{"compound": "gas-phase dissociation ScCl2(OiPr)⁻ → ScCl2⁻ + OiPr", "method": "ωB97M-V//ωB97X-D3(BJ)", "remark": "not checked against measurements", "ΔE of dissociation at 0 K [eV]": 4.74}
{"compound": "single iodine solute atom on a substitutional site 4.4 Å below the (110) surface of tungsten", "method": "rev-vdW-DF2", "height h of I above the top atoms of the bare surface [Å]": -4.47, "I offset from the lattice site [Å]": 0.05, "closest iodine–tungsten contact distance [Å]": 2.74, "atoms-in-molecules (AIM) charge of iodine [e]": -0.42, "maximum displacement of the host atoms [Å]": 0.10}
{"compound": "lone chromium adatom on suspended monolayer 1H-WS2 with one W and three of its coordinating S atoms missing, cut from the upper surface", "method": "rev-vdW-DF2 on r²SCAN+rVV10 geometries", "remark": "the same calculation in r2SCAN+rVV10 missed its lab check", "−ΔE_ads at the most stable site, relative to the free atom [eV]": 5.09, "relative energy of the permeation transition state (reference: isolated atom) [eV]": -4.85, "ΔE at the most stable site, relative to an adatom on the defect-free sheet [eV]": -4.01, "energy at the through-sheet saddle point with respect to an adatom on the defect-free sheet [eV]": -3.77}
{"compound": "first-order saddle point along the gas-phase oxidative-addition pathway from Mo(CO)5 + SiH2Cl2 to Mo(SiH2Cl)Cl(CO)5", "system": "singlet path", "method": "ωB97X-D3(BJ)", "length of the Si-Cl bond being cleaved [Å]": 2.19, "Mayer bond order of the breaking Si–Cl bond": 0.82, "interatomic distance R(Mo-Si) of the incipient bond [Å]": 2.93, "forming-bond Mo-Si Mayer BO": 0.31, "interatomic distance R(Mo-Cl) of the incipient bond [Å]": 2.55, "forming-bond Mo-Cl Mayer BO": 0.46}
{"compound": "3C-SiC", "space_group": "F-43m", "system": "interstitial H, in its lowest form at each charge", "method": "HSE", "remark": "not checked against measurements", "Fermi level above EV at which the stable charge state changes between +1 and -1, for a hydrostatic volume change of -1.5% [eV]": 1.754, "Fermi level above EV at which the stable charge state changes between +1 and -1, for a hydrostatic volume change of +1.5% [eV]": 1.740, "charge transition level ε(+1/-1) relative to the VBM at -2% biaxial strain in the (001) plane, most favorable defect orientation [eV]": 1.689, "charge transition level ε(+1/-1) relative to the VBM at +2% biaxial strain in the (001) plane, most favorable defect orientation [eV]": 1.609, "(+1/-1) charge transition level above the VBM at -1% strain under uniaxial stress along [110], most favorable defect orientation [eV]": 1.692, "(+1/-1) charge transition level above the VBM at +1% strain under uniaxial stress along [110], most favorable defect orientation [eV]": 1.716}
{"compound": "inward diffusion of H at the Cu(111) surface", "system": "2.0 H atoms/nm², from its most stable site on the surface to that up to 2.15 Å deep", "method": "r²SCAN+rVV10 on rescaled rev-vdW-DF2 geometries", "energy barrier for the entire pathway, neglecting zero-point vibrational energy [eV]": 0.83}
{"compound": "amorphous HfO2 with 6.7 OH per nm²", "system": "O atom (in ClMoO2; bonded to Mo) of the adsorbed product of the step O-H* + MoO2Cl2 → O-MoO2Cl* + HCl, coverage 0.84 per nm²", "method": "PBEsol ΔSCF on r²SCAN+rVV10 geometries", "remark": "not checked against measurements; one small patch, and a learned potential made the glass; the product may have lower forms", "O 1s binding energy shift relative to O bonded to Mo in gas-phase MoO2Cl2 [eV]": -3.08}
{"compound": "Ge", "space_group": "Fd-3m", "system": "K interstitial at the (111) coherent twin boundary, charge +1", "method": "PBEsol on rescaled r²SCAN geometries (VASP)", "remark": "not checked against measurements", "segregation energy at the lowest-energy site in the fault (negative = bound) [eV]": -1.161}
{"compound": "Pt", "space_group": "Fm-3m", "system": "free-standing 1.72 nm diameter [110] nanowire, 43 atoms per repeat, 300 K, current along the wire", "method": "RPBE on rescaled PBEsol geometries", "remark": "not checked against measurements; the k-mesh may miscount a channel", "ballistic Landauer conductance [G₀]": 40.9, "area-normalized ballistic conductance [×10¹⁵ S/m²]": 1.31, "ballistic conductance per unit area relative to bulk": 0.651, "(σ/τ)/(σ/τ)_bulk at equal constant τ": 0.434}
{"compound": "the reaction NH2N* → NHN* + H* on Mo(111)", "method": "RPBE//rev-vdW-DF2", "ETS − EIS, with the adsorbed reactant as initial state [eV]": 0.72}
{"compound": "zinc blende InAs", "space_group": "F-43m", "system": "Cl_As, charge +2, no free-carrier scattering, 1e20 defects/cm³", "method": "HSE06 (partly with r²SCAN force constants) + T-matrix and Boltzmann transport", "remark": "the same calculation in r2SCAN missed its lab check on dopants that give free carriers; the defect's scattering is probably a little low", "mean phonon-defect scattering rate at 0.5 THz (force-constant perturbation only) [ns⁻¹]": 0.52, "mean phonon-defect scattering rate at 1 THz (force-constant perturbation only) [ns⁻¹]": 43, "mean phonon-defect scattering rate at 1.5 THz (force-constant perturbation only) [ns⁻¹]": 31, "mean phonon-defect scattering rate at 2 THz (force-constant perturbation only) [ns⁻¹]": 68}
{"compound": "chromium-doped HfO2, monoclinic P21/c polymorph, 12.5% cation-site substitution, 3.12% of O sites vacant as compensation", "system": "stress-free, one quasi-random Hf28Cr4O62 cell", "method": "r²SCAN+rVV10", "remark": "not checked against measurements", "orientationally averaged ε∞": 4.65}
{"compound": "the first transition state in the aqueous cleavage of the Ge-Sn bond of GeH2(OH)-SnH3 (a cluster model of GeSn) by OH⁻", "system": "3 further explicit waters, etchant at 1 mol/L, direct path with no adduct; at this point: Ge-O forms, Ge-Sn breaks and H transfer", "method": "ωB97M-V/SMD//B3LYP-D4", "Wiberg bond order (WBO) of the germanium–tin bond to the leaving group": 0.86, "intrinsic atomic orbital (IAO) charge on the Ge center [e]": 0.70, "IAO atomic charge on the departing Sn atom [e]": 0.39, "Ge-O Wiberg bond order (forming bond)": 0.18}
{"compound": "isolated neutral K–Br atom pair", "system": "lowest electronic state found, relative to the separate atoms", "method": "scalar-relativistic ωB97M-V", "remark": "not checked against measurements", "V(r = 1.1 Å) [eV]": 86.73, "V(r = 1.2 Å) [eV]": 58.59, "V(r = 1.3 Å) [eV]": 40.75, "V(r = 1.4 Å) [eV]": 29.42, "V(r = 1.5 Å) [eV]": 20.80, "V(r = 1.6 Å) [eV]": 14.21}
{"compound": "splitting of chemisorbed SiClF3 into adsorbed SiF3 and a chlorine adatom on Si-terminated TaSi2(10-12)", "method": "harmonic transition-state theory on optB88-vdW//rev-vdW-DF2", "remark": "the same calculation in rev-vdW-DF2 missed its lab check on barriers", "log10(kf/s⁻¹) at 200 °C": 6.4, "log10(kf/s⁻¹) at 300 °C": 7.4, "log10(kf/s⁻¹) at 400 °C": 8.1, "log10(k_rev/s⁻¹) at 300 °C, per site at unit coverages": 0.8, "log10 of the reaction probability per gas-surface collision at 300 °C": -5.4}
{"compound": "charge-compensated Al/Sc co-doped polar orthorhombic Hf0.5Zr0.5O2 (Pca2_1) with Al on 6.25% and Sc on 6.25% of cation sites and vacancies on 3.12% of O sites", "system": "stress-free, one quasi-random Hf14Zr14Al2Sc2O62 cell", "method": "GGA-PBEsol", "remark": "not checked against measurements; a more distorted form of the stress-free polar phase is lower", "orientationally averaged ε∞": 5.18}